Computed values

Ba2Ga4SnZn3 (P-4m2, #115); r²SCAN; unit cell dimension a: 4.536 angstrom; lattice parameter c: 11.13 angstrom
V3W6Cr2, (110) film, about 8 Å thick (on the ordered crystal's own axes), with Mo for the outermost Cr; GGA-PBEsol; average DOS within approximately ±0.2 eV of the Fermi level: 0.800 states/eV per atom
Nb2S8TaW (Pmm2, #25); rVV10; average DOS within approximately ±0.4 eV of the Fermi level: 0.570 states/eV per atom
PdSeTe (P21/m, #11), (010) surface, 9.8 Å film; r2SCAN+SOC (remark: doubtful: it includes the strain energy of another functional's geometry); surface energy γ: 0.68 J/m²
CuS2Se3Y6 (C2/m, #12); HSE (remark: doubtful: it includes the strain energy of another functional's geometry); formation energy from the elements: -1.80 eV atom⁻¹
Ca6FeN5 (P63/mcm, #193), neutral Fe-on-Ca antisite defect, 24-atom cell, from the pure elements; GGA-PBEsol; formation energy E_f: 2.48 eV
Br6Li2Pd (P-31m, #162), neutral Br vacancy, 27-atom cell, from the pure elements; LDA (remark: doubtful: it includes the strain energy of another functional's geometry); formation energy E_f: 1.51 eV
InSb-I; MACE-MPA-0 (machine-learned potential); longitudinal sound velocity v_l (polycrystalline): 3.397 km/s; transverse elastic wave velocity in the polycrystal: 1.763 km/s; Debye temperature (elastic): 177.7 K [observed: longitudinal speed of sound = 3.66 km/s (298 K), transverse speed of sound = 1.91 km/s (293 K), Debye temperature = 202 K]
As2Ba3BiNa3, (10-10)-oriented slab, about 7 Å thick (on the ordered crystal's own axes), with Sr for the outermost Ba; GGA-PBEsol; E_vac − E_CBM: 2.56 eV
AuTiZn2 (F-43m, #216); HSE (remark: doubtful: it includes the strain energy of another functional's geometry); formation energy from the elements: -0.25 eV atom⁻¹
In2Te (P-3m1, #164), Bi at the Te position, 1 in 9; GGA-PBEsol (remark: doubtful); average DOS within approximately ±0.4 eV of the Fermi level: 0.297 states/eV per atom
HfZr3Ni4Ge4 (Pm); GGA-PBEsol; average DOS within approximately ±0.4 eV of the Fermi level: 0.460 states/eV per atom; excess enthalpy over a mechanical mixture of Pnma HfNiGe and Pnma ZrNiGe: 0.166 meV/atom
Al6AuPd5 (P2/m, #10), neutral Pd vacancy (site 2 of 3), 24-atom cell; SCAN; average DOS within approximately ±0.4 eV of the Fermi level: 0.271 states/eV per atom
Cs2MnSnTe4 (Fddd, #70), (001) surface, 12.7 Å film; HISS; E_vac − E_CBM: 3.11 eV
ordered Sr0.5Ca0.5NbO3 (I-42m, #121); optB88-vdW; average DOS within approximately ±0.4 eV of the Fermi level: 0.286 states/eV per atom
CaLa2Bi9 (P4/mmm), neutral Bi vacancy (site 1 of 4), 24-atom cell; HSE; average DOS within approximately ±0.4 eV of the Fermi level: 0.511 states/eV per atom
Rh12CoNi3 (P4/mmm); r²SCAN; unit cell dimension a: 3.751 angstrom; lattice parameter c: 14.95 angstrom
AlClS (P21/m, #11), neutral Al vacancy, 48-atom cell, from the pure elements; LDA (remark: doubtful: it includes the strain energy of another functional's geometry); formation energy E_f: 5.68 eV
CoFe5Ni4 (P4/m, #83); HISS (remark: doubtful: the cells may be in different spin or electronic states, so their differences needn't come from the stated change); magnetic moment per atom: 2.04 μB/atom
CrGa2Sb2 (Ibam), (010) surface, 17.5 Å film; TASK; magnetic moment per atom: 0.59 μB/atom
β1-AlCu3; HSE12; average DOS within approximately ±0.4 eV of the Fermi level: 0.207 states/eV per atom
AlTaTiW (P4mm, #99), (110) surface, 9.2 Å film; r²SCAN; average nearest-neighbor distance: 2.695 angstrom; z_max − z_min of the slab's atomic positions: 7.474 angstrom; shortest interatomic distance: 2.624 angstrom
CuInSn2 (P4/mmm, #123); r2SCAN+D3(BJ); average DOS within approximately ±0.4 eV of the Fermi level: 0.404 states/eV per atom
CrHO2 (Cc, #9), neutral O self-interstitial, 32-atom cell; DD-r2SCANH; calculated largest gap near E_F: 3.921 eV; calculated ε(lowest unoccupied) − ε(highest occupied): 3.921 eV; total magnetization of the cell: 0.000 Bohr magnetons; maximum site-projected spin moment: 2.889 Bohr magnetons [observed: CrHO2 (phase not stated): optical gap = 3.0 eV (n-type inner layer of passive film on Cr, pH 8.5 buffer, photocurrent spectroscopy)]